PBEsol+D3(BJ) gives a (100)-oriented tetragonal Ga2AlP3 surface in I-4m2, no. 119 (7.7 Å thick) an electron affinity (EA) of 4.33 eV.